Calculated properties

We ran DFT (PBE) on In6PAs4Sb (space group R3) (+0.5% uniaxial strain along [1-100]) and found that its average volume per atom is 30.1 Å^3/atom.

When ScInO3 (space group R3c) is calculated with DFT-LDA (remark: without LO-TO splitting), the highest Γ-point phonon frequency is 645 cm^-1.